DFT results

Q: What does GGA-PBE give for Nb4AsP3 [P1]?
A: The enthalpy of mixing ΔH_mix from the I41md end members NbP and NbAs is 11.59 meV/atom.